{"formula": "Be₂Au₃Ir", "sg": "P4/mmm, #123", "xc": "r2SCAN", "bulk elastic modulus [GPa]": 175}